First-principles data

- C5Ge3Pb4Si4 (Imm2): PET-MAD-S 1.6 (machine-learned potential) ΘD (elastic) 286.1 K
- Pt2AuCuPd4 (I4/mmm): EAM (force field) ΘD (elastic) 264.1 K
- (110)-oriented AtH4N surface (P-43m), 9.2 Å thick layer: DFT (r2SCAN) CBM depth below vacuum 2.21 eV
- Ca3LaPt8 (Cm), Ca-site Y (Y_Ca) (next to 4 Ca and 12 Pt), 1/9 substitution: TM (remark: doubtful: it includes the strain energy of another functional's geometry) substitution energy -0.74 eV
- Ge7Si5C2 (R3m): DFT (LDA) density of states within about 0.4 eV of the Fermi energy 0.086 states/eV per atom
- (110)-oriented Ca2SrZn3 surface (P4/mmm), 7.8 Å thick layer: hybrid DFT (HSE06) calculated energy gap 0.00 eV
- RuGeSi (P4/nmm): DFT-PBEsol lowest optical phonon frequency at Γ (imaginary shown as negative) 117.3 cm⁻¹
- (11-20)-oriented F6LiSrZn surface (P312), 5.1 Å thick layer: DFT (r2SCAN) density of states within about 0.2 eV of the Fermi energy 1.023 states/eV per atom
- orthorhombic lanthanum vanadite: hybrid DFT (HSE06) (remark: not the ground state) largest single-site spin moment (m_max) 1.606 Bohr magnetons; vs experiment: ordered moment 1.2 μB (for V)
- Cu2O8Sr5 (I4/mmm), neutral Sr monovacancy (V_Sr) (site 1 of 2), supercell size: 45 atoms: OFR2 (remark: doubtful: the moment doesn't fit the electron count, so bands are partly filled on this k-mesh) calculated widest band gap in the vicinity of the Fermi level 0.550 eV, calculated energy of the lowest unoccupied state relative to the highest occupied state 0.000 eV
- LuNaO8Pd6 (Pm-3): DFT (r2SCAN) cell parameter a 5.742 Å
- AuCl2IRb4 (P2/m), neutral Au monovacancy (V_Au), supercell size: 32 atoms: DFT (r2SCAN) average outward relaxation of the first-neighbor shell around the defect 0.031 Å, max. displacement of host atoms 0.033 Å